Calculated properties

* unfunctionalized NiAl(110), ordered monolayer of the carboxylic acid C12H24O3 (R-COOH → RCOO* + ½ H2, R = 11-hydroxyundecyl), areal density 3.46 nm⁻², 2-molecule supercell: r2SCAN+rVV10 on rev-vdW-DF2 geometries (remark: not checked against measurements) ΔE_rxn per molecule (vs uncoated surface + gas, negative if favourable) -2.44 eV, substrate work function before coating 4.86 eV
* bare Mo(110), ordered monolayer of the carboxylic acid C7H5F9O2 (R-COOH → RCOO* + ½ H2, R = 1H,1H,2H,2H-perfluorohexyl), 3.58 molecules per nm², 1 per cell: optB88-vdW on rev-vdW-DF2 geometries (remark: not checked against measurements; a carboxylate has bent over, and binds through its carbon too) ΔE_rxn per molecule (vs uncoated surface + gas, negative if favourable) -3.00 eV
* bare rutile SnO2(110), ordered monolayer of the carboxylic acid C19H38O2 (R-COOH → RCOO* + H*, R = octadecyl, H* on a surface anion), areal density 3.11 nm⁻², 2-molecule supercell: BEEF-vdW on rev-vdW-DF2 geometries (remark: not checked against measurements; sensitive to the slab's thickness) ΔE_rxn per molecule (vs uncoated surface + gas, negative if favourable) -3.12 eV
* unmodified niobium (110), ordered monolayer of the thiol C6H6S (R-SH → RS* + ½ H2, R = phenyl), areal density 5.21 nm⁻², 2-molecule supercell: r2SCAN+rVV10 on rev-vdW-DF2 geometries (remark: not checked against measurements) ΔE_rxn per molecule (vs uncoated surface + gas, negative if favourable) -3.10 eV, substrate work function before coating 4.68 eV
* pristine (10-10) surface of wurtzite ZnO, ordered monolayer of the amine C12H27N (R-NH2 → RNH2*, R = dodecyl), areal density 2.98 nm⁻², 1-molecule supercell: BEEF-vdW on rev-vdW-DF2 geometries (remark: not checked against measurements) ΔE_rxn per molecule (vs uncoated surface + gas, negative if favourable) -1.92 eV
* bare GaN(10-10), ordered monolayer of the alcohol C8H18O (R-OH → RO* + H*, R = octyl, H* on a surface anion), 4.06 molecules per nm², 2 per cell: r2SCAN+rVV10 on rev-vdW-DF2 geometries (remark: not checked against measurements) ΔE_rxn per molecule (vs uncoated surface + gas, negative if favourable) -3.22 eV
* bare tetragonal SrTiO3(001), SrO-ended, ordered monolayer of the carboxylic acid C19H38O2 (R-COOH → RCOO* + H*, R = octadecyl, H* on a surface anion), areal density 4.95 nm⁻², 3-molecule supercell: r2SCAN+rVV10 on rev-vdW-DF2 geometries (remark: not checked against measurements) ΔE_rxn per molecule (vs uncoated surface + gas, negative if favourable) -3.63 eV
* bare rutile TiO2(110), ordered monolayer of the phosphonic acid C7H9O3P (R-PO(OH)2 → RPO3H* + H*, R = benzyl, H* on a surface anion), areal density 2.61 nm⁻², 1-molecule supercell: rev-vdW-DF2 (remark: not checked against measurements; sensitive to the slab's thickness) ΔE_rxn per molecule (vs uncoated surface + gas, negative if favourable) -2.85 eV, area-normalized reaction energy with respect to the uncoated substrate and the vapor (negative values favorable) -7.4 eV/nm²
* unmodified gold (111), ordered monolayer of the amine C6H7N (R-NH2 → RNH2*, R = phenyl), areal density 4.58 nm⁻², 2-molecule supercell: optB88-vdW on rev-vdW-DF2 geometries (remark: not checked against measurements; without the herringbone reconstruction; no molecule is bonded to the surface) ΔE_rxn per molecule (vs uncoated surface + gas, negative if favourable) -0.97 eV
* unmodified aluminum (111), ordered monolayer of the phosphonic acid C4H11O3P (R-PO(OH)2 → RPO3* + H2, R = butyl), areal density 4.15 nm⁻², 2-molecule supercell: rev-vdW-DF2 (remark: not checked against measurements; a thicker slab binds a little more weakly) ΔE_rxn per molecule (vs uncoated surface + gas, negative if favourable) -3.47 eV, area-normalized reaction energy with respect to the uncoated substrate and the vapor (negative values favorable) -14.4 eV/nm²
* unmodified copper (110), ordered monolayer of the thiol C10H5F17S (R-SH → RS* + ½ H2, R = 1H,1H,2H,2H-perfluorodecyl), areal density 3.19 nm⁻², 2-molecule supercell: r2SCAN+rVV10 on rev-vdW-DF2 geometries (remark: not checked against measurements; without the metal adatoms that real thiolates bind; a thicker slab binds a little more weakly) ΔE_rxn per molecule (vs uncoated surface + gas, negative if favourable) -2.59 eV
* unmodified titanium (0001), ordered monolayer of the amine C6H7N (R-NH2 → RNH2*, R = phenyl), areal density 3.85 nm⁻², 2-molecule supercell: optB88-vdW on rev-vdW-DF2 geometries (remark: not checked against measurements; r2SCAN+rVV10's magnetism here may be an artefact; not every molecule is bonded to the surface; a ring has leant over, and binds through its carbons; without spin, though the layer may be magnetic) ΔE_rxn per molecule (vs uncoated surface + gas, negative if favourable) -2.34 eV
* unfunctionalized MgO(100), ordered monolayer of the sulfonic acid C18H38O3S (R-SO3H → RSO3* + H*, R = octadecyl, H* on a surface anion), areal density 3.79 nm⁻², 1-molecule supercell: r2SCAN+rVV10 on rev-vdW-DF2 geometries (remark: not checked against measurements) ΔE_rxn per molecule (vs uncoated surface + gas, negative if favourable) -3.45 eV
* bare monoclinic ZrO2(001), ordered monolayer of the carboxylic acid C11H5F17O2 (R-COOH → RCOO* + H*, R = 1H,1H,2H,2H-perfluorodecyl, H* on a surface anion), 2.48 molecules per nm², 2 per cell: rev-vdW-DF2 (remark: not checked against measurements; the surface may rebuild to a lower form; includes a rearrangement of the surface) ΔE_rxn per molecule (vs uncoated surface + gas, negative if favourable) -3.10 eV, area-normalized reaction energy with respect to the uncoated substrate and the vapor (negative values favorable) -7.7 eV/nm²
* unmodified ruthenium (10-10), ordered monolayer of the carboxylic acid C9H18O2 (R-COOH → RCOO* + ½ H2, R = octyl), areal density 4.36 nm⁻², 1-molecule supercell: rev-vdW-DF2 (remark: not checked against measurements) ΔE_rxn per molecule (vs uncoated surface + gas, negative if favourable) -2.44 eV, area-normalized reaction energy with respect to the uncoated substrate and the vapor (negative values favorable) -10.6 eV/nm², substrate work function before coating 5.04 eV
* unmodified iridium (111), ordered monolayer of the carboxylic acid C12H25NO2 (R-COOH → RCOO* + ½ H2, R = 11-aminoundecyl), areal density 5.24 nm⁻², 1-molecule supercell: r2SCAN+rVV10 on rev-vdW-DF2 geometries (remark: not checked against measurements; a thicker slab probably binds a little more strongly) ΔE_rxn per molecule (vs uncoated surface + gas, negative if favourable) -1.81 eV
* bare Rh(111), ordered monolayer of the carboxylic acid C11H5F17O2 (R-COOH → RCOO* + ½ H2, R = 1H,1H,2H,2H-perfluorodecyl), 2.3 molecules per nm², 1 per cell: optB88-vdW on rev-vdW-DF2 geometries (remark: not checked against measurements) ΔE_rxn per molecule (vs uncoated surface + gas, negative if favourable) -1.84 eV
* bare Co(0001), ordered monolayer of the thiol C12H26S (R-SH → RS* + ½ H2, R = dodecyl), 4.76 molecules per nm², 1 per cell: BEEF-vdW on rev-vdW-DF2 geometries (remark: not checked against measurements) ΔE_rxn per molecule (vs uncoated surface + gas, negative if favourable) -1.89 eV, substrate work function before coating 5.13 eV
* bare θ-TaN(0001), ending in Ta, ordered monolayer of the thiol C8H18S (R-SH → RS* + ½ H2, R = octyl), 4.48 molecules per nm², 1 per cell: r2SCAN+rVV10 on rev-vdW-DF2 geometries (remark: not checked against measurements; the uncoated surface has a lower, rebuilt form) ΔE_rxn per molecule (vs uncoated surface + gas, negative if favourable) -3.82 eV
* bare rutile GeO2(110), ordered monolayer of the carboxylic acid C19H38O2 (R-COOH → RCOO* + H*, R = octadecyl, H* on a surface anion), areal density 4.2 nm⁻², 3-molecule supercell: r2SCAN+rVV10 on rev-vdW-DF2 geometries (remark: not checked against measurements; sensitive to the slab's thickness) ΔE_rxn per molecule (vs uncoated surface + gas, negative if favourable) -3.45 eV
* unmodified nickel (111), ordered monolayer of the amine C8H19N (R-NH2 → RNH2*, R = octyl), areal density 5.5 nm⁻², 2-molecule supercell: optB88-vdW on rev-vdW-DF2 geometries (remark: not checked against measurements; not every molecule is bonded to the surface) ΔE_rxn per molecule (vs uncoated surface + gas, negative if favourable) -1.68 eV
* unmodified palladium (111), ordered monolayer of the thiol C8H18S (R-SH → RS* + ½ H2, R = octyl), areal density 4.36 nm⁻², 2-molecule supercell: rev-vdW-DF2 (remark: not checked against measurements; r2SCAN+rVV10's magnetism here may be an artefact) ΔE_rxn per molecule (vs uncoated surface + gas, negative if favourable) -2.17 eV, area-normalized reaction energy with respect to the uncoated substrate and the vapor (negative values favorable) -9.5 eV/nm², substrate work function before coating 5.56 eV
* unfunctionalized RuAl(110), ordered monolayer of the thiol C6H6S (R-SH → RS* + ½ H2, R = phenyl), areal density 3.19 nm⁻², 2-molecule supercell: optB88-vdW on rev-vdW-DF2 geometries (remark: not checked against measurements; r2SCAN+rVV10's magnetism here may be an artefact; a ring has leant over, and binds through its carbons) ΔE_rxn per molecule (vs uncoated surface + gas, negative if favourable) -2.64 eV
* bare TiC(100), ordered monolayer of the thiol C12H26S (R-SH → RS* + ½ H2, R = dodecyl), 5.36 molecules per nm², 1 per cell: optB88-vdW on rev-vdW-DF2 geometries (remark: not checked against measurements) ΔE_rxn per molecule (vs uncoated surface + gas, negative if favourable) -1.96 eV